First-principles data

Formula	System	Method	Remark	NQCC C_Q for Ga-71 [MHz]
a-InGaZnO₄ (cooling rate 270 K/ps)	Ga atom (bonded to 4 O at 1.80 to 1.90 Å) (the higher in coupling of 2 such), pristine, quenched model 7	LAK on r2SCAN geometries	such values missed their lab check; a learned potential made the glass	-16.6